DFT results

| crystal | functional | remark | result |
|---|---|---|---|
| single copper adatom on Mo(110) whose surface layer is a quarter Bi | transition-state theory on r²SCAN+rVV10 | not checked against measurements; the added element's arrangement is assumed | hopping rate per path in the easiest direction at 25 °C 0.77 s⁻¹; hopping rate per path in the easiest direction at 100 °C 330 s⁻¹; hopping rate per path in the easiest direction at 250 °C 320000 s⁻¹; hopping rate per path in the easiest direction at 400 °C 1.5e+07 s⁻¹ |
| Ru adatom on a pseudomorphic monolayer of Pd on Ru(0001) | transition-state theory on RPBE with r²SCAN+rVV10's prefactor | not checked against measurements; the added element's arrangement is assumed; only a scale, as the barrier is under 3 kT | hopping rate per path in the easiest direction at 250 °C 1.5e+11 s⁻¹; hopping rate per path in the easiest direction at 400 °C 2.6e+11 s⁻¹ |
| single copper adatom on Co(0001) whose surface layer is a quarter Pt | transition-state theory on r²SCAN+rVV10 with RPBE's prefactor | not checked against measurements; the added element's arrangement is assumed | hopping rate per path in the easiest direction at 25 °C 4.9e+08 s⁻¹; hopping rate per path in the easiest direction at 100 °C 2.4e+09 s⁻¹; hopping rate per path in the easiest direction at 250 °C 1.5e+10 s⁻¹; hopping rate per path in the easiest direction at 400 °C 4e+10 s⁻¹ |
| rhodium adatom on tungsten (110) | transition-state theory on PBEsol with r²SCAN+rVV10's prefactor | the same calculation in r2SCAN+rVV10 missed its lab check on barriers | hopping rate per path in the easiest direction at 25 °C 0.23 s⁻¹; hopping rate per path in the easiest direction at 100 °C 87 s⁻¹; hopping rate per path in the easiest direction at 250 °C 76000 s⁻¹; hopping rate per path in the easiest direction at 400 °C 3.2e+06 s⁻¹ |
| Cu adatom on a pseudomorphic monolayer of Ru on Cu(111) | transition-state theory on r²SCAN+rVV10 | not checked against measurements; the adatom is metastable, as it's lower once it enters or rearranges the surface; the adatom is partly embedded, or the surface buckles under it; the slab's magnetism may be an artefact; the added element's arrangement is assumed; the prefactor is assumed, and may be tenfold off | hopping rate per path in the easiest direction at 25 °C 7.0 s⁻¹; hopping rate per path in the easiest direction at 100 °C 2200 s⁻¹; hopping rate per path in the easiest direction at 250 °C 1.7e+06 s⁻¹; hopping rate per path in the easiest direction at 400 °C 7.1e+07 s⁻¹ |